Calculations on Bi incorporated on the Sb sublattice (BiSb) (4-fold site) in LaCu2Sb2 (Cmme, orthorhombic) (1-in-12 replacement) with DFT-PBEsol yield a substitution energy of 0.45 eV.
Calculations on a neutral Zr vacancy (14-fold site) in Zr4RhCu3 (R-3m) (32-atom cell, from the pure elements) with DFT-r2SCAN yield a defect formation energy of 1.83 eV.
Calculations on wurtzite ZnS (P63mc) with DFT-r2SCAN yield a calculated widest gap near the Fermi level of 2.792 eV and a calculated gap between filled and empty levels of 2.792 eV. When it is measured, the band gap is 3.91 eV (2H, 2 K, gap at Gamma).
Calculations on Na incorporated on the Ca sublattice (NaCa) in Ca2FePbO6 (P2_1/c, monoclinic) (1-in-8 replacement) with DFT-HSE06 (remark: not the ground state) yield a calculated widest gap near the Fermi level of 1.358 eV, a calculated gap between filled and empty levels of 1.358 eV, a net spin moment of the cell of 15 μB and a largest spin moment on one atom of 3.424 μB.
Calculations on the (110) facet of Co4Ga3Ge (P4/mmm, tetragonal) (4.0 Å slab) with DFT-HSE06 yield a density of states within about 0.2 eV of the Fermi level of 0.136 states/eV per atom, a spin polarisation near the Fermi level of 62.64 % and a largest spin moment on one atom of 1.790 μB.
Calculations on Y substituting for Bi (site 1 of 2) in SrBi2O4 (C2/m) (25% Y) with r2SCAN+rVV10 yield a lattice constant a of 20.09 Å, a lattice constant b of 4.175 Å, a lattice constant c of 5.706 Å, a mean distance from the doped site to its 4 nearest neighbours of 2.224 Å and a change in volume per atom of -3.768 %.
With mBEEF, we obtain for Cu3AsS4 (I-42m, tetragonal) a density of states within about 0.4 eV of the Fermi level of 0.176 states/eV per atom.
Calculations on the (101) surface of Pt3Cu4 (I4/mmm) (8.2 Å film) with DFT-r2SCAN yield a surface energy of 2.00 J/m2.